{"compound": "Cu2Ta4O11(10-1)", "space_group": "No. 15", "method": "r2SCAN meta-GGA", "γ_surf [J m⁻²]": 1.02}
{"compound": "Sm4RhSn4", "space_group": "No. 12", "system": "neutral tin-site vacancy (V_Sn)", "method": "r2SCAN meta-GGA", "remark": "4f moments left out", "vacancy-induced change in total magnetic moment [μB]": 1.41}
{"compound": "Hf2Zr6N", "space_group": "No. 164", "method": "r2SCAN meta-GGA", "net magnetization [μB per atom]": 0.00}
{"compound": "RaSn2Se5", "space_group": "No. 14", "method": "r²SCAN+rVV10", "theoretical density [g/cm3]": 5.91, "cohesive energy [eV per atom]": 3.61}
{"compound": "Nb4C2SeCl2", "space_group": "No. 160", "method": "optB86b-vdW", "E_exfol [meV Å⁻²]": 21.4}
{"compound": "RbCoO2", "space_group": "I-42d", "method": "HSE06 hybrid DFT", "volume per atom [A^3/atom]": 16.3}
{"compound": "Zr2TcAl3", "space_group": "P63/mmc", "method": "r2SCAN meta-GGA", "rigidity modulus [GPa]": 89, "elastic modulus (E) [GPa]": 221}
{"compound": "ZnBeO2", "space_group": "No. 29", "method": "HSE06 hybrid DFT", "enthalpy of formation [eV per atom]": -2.16}
{"compound": "AgBe2AlTe4", "space_group": "No. 82", "method": "G0W0@r²SCAN (with r²SCAN's spin-orbit coupling added)", "computed E_g^dir (G0W0+SOC) [eV]": 2.57, "computed difference between the direct and fundamental band gaps (G0W0+SOC) [eV]": 0.02}
{"compound": "ZrCuSb2(111)", "space_group": "No. 59", "method": "r2SCAN meta-GGA", "γ_surf [J m⁻²]": 0.84}
{"compound": "Au3NbTe4", "space_group": "No. 215", "method": "HSE06 hybrid DFT", "computed minimum vertical gap between the valence and conduction bands [eV]": 1.76, "computed energy gap including spin-orbit interaction [eV]": 1.46}
{"compound": "half-Heusler ZrIrAs", "space_group": "No. 216", "method": "r2SCAN meta-GGA", "enthalpy of formation [eV per atom]": -1.06}